MgBeZn₄Se₆ in P3m1 by PET-OMat-S (machine-learned potential) -> lowest zone-center optical phonon frequency (negative if imaginary) 31.17 cm⁻¹, lattice thermal conductivity at room temperature, averaged over x, y and z 9.110 W/(m·K), phonon thermal conductivity κ_ph in the plane normal to c at room temperature 9.706 W/(m·K), lattice thermal conductivity κ_L along c at room temperature 7.917 W/(m·K), isotropic average of the lattice thermal conductivity tensor at room temperature in the absence of isotopic disorder 9.462 W/(m·K)
CaSnF6 in P312 by vdW-DF2 -> computed bandgap 4.8 eV
Sr₄ZnCdP₂As₂ in Pm by DFT-r2SCAN -> average electron effective mass 0.15 m0
TiRuTe in F4̄3m by DFT-PBEsol -> static k value 31
ordered Bi₂Te₀.₅Se₂.₅ in Cm by GFN1-xTB (tight binding) -> atomic volume 27 Å3/atom
Ta2V2CN in P-3m1 by PET-MAD-S 1.6 (machine-learned potential) -> bulk modulus B_0 217 GPa
SrInAlTe₄ in P4/nbm by DFT-PBEsol (remark: doubtful) -> ε_∞ (isotropic average) 9.309, lattice thermal conductivity at room temperature, averaged over x, y and z 1.516 W/(m·K), phonon thermal conductivity κ_ph in the plane normal to c at room temperature 1.259 W/(m·K), lattice thermal conductivity κ_L along c at room temperature 2.031 W/(m·K), isotropic average of the lattice thermal conductivity tensor at room temperature in the absence of isotopic disorder 1.530 W/(m·K), n_∞ (orientational average) 3.051
Sr2Mg2SiGe in P4mm, -2.25% uniaxial strain along [110] by DFT-PBEsol -> average DOS within approximately ±0.2 eV of the Fermi level 0.119 states/eV per atom, strain energy E_s 3.484 meV atom⁻¹, σ (uniaxial, tension positive) -1.976 GPa